First-principles data

Compound; Symmetry; Case; Theory; Result
CsNaFe4As4; P4/mmm, no. 123; double counting: fixed, kelvin: 600, wavelength: 633; r²SCAN+DMFT at 600 K with no U on the anions and a fixed double counting; "paramagnet's gap in DMFT's optics 0.0 eV; reflectance at 633 nm by DMFT 40 %; absorption coefficient at 633 nm by DMFT 40.5 per μm; weight of the conductivity under 0.5 eV by DMFT, as a share of the bands' 75 %; solar absorptance of a metal's flat surface by DMFT 57 %; daylight transmittance of a metal's 10 nm film by DMFT 45 %"
CoFeN2; P-4m2, no. 115; j: 1.5, double counting: fixed, bands: r2scan, kelvin: 600, wavelength: 5000; r²SCAN+DMFT at 600 K with J = 1.5 eV, no U on the anions and a fixed double counting; "paramagnet's gap in DMFT's optics 0.0 eV; reflectance at 5000 nm by DMFT 89 %; absorption coefficient at 5000 nm by DMFT 39.6 per μm; weight of the conductivity under 0.5 eV by DMFT, as a share of the bands' 79 %; solar absorptance of a metal's flat surface by DMFT 32 %; daylight transmittance of a metal's 10 nm film by DMFT 25 %"
Ni2ScIn2SnO8; C2/m, no. 12; double counting: following, bands: r2scan, kelvin: 600, wavelength: 5000; r²SCAN+DMFT at 600 K with no U on the anions; "paramagnet's gap in DMFT's optics 0.0 eV; reflectance at 5000 nm by DMFT 91 %; absorption coefficient at 5000 nm by DMFT 23.6 per μm; weight of the conductivity under 0.5 eV by DMFT, as a share of the bands' 79 %; solar absorptance of a flat surface by DMFT 79 %; daylight transmittance of a metal's 10 nm film by DMFT 91 %"
Mn3Fe3Ge2Te2; C2/m, no. 12; double counting: fixed, bands: r2scan, kelvin: 600, wavelength: 5000; r²SCAN+DMFT at 600 K with no U on the anions and a fixed double counting; "paramagnet's gap in DMFT's optics 0.0 eV; reflectance at 5000 nm by DMFT 77 %; absorption coefficient at 5000 nm by DMFT 19.2 per μm; weight of the conductivity under 0.5 eV by DMFT, as a share of the bands' 61 %; solar absorptance of a flat surface by DMFT 50 %; daylight transmittance of a metal's 10 nm film by DMFT 35 %"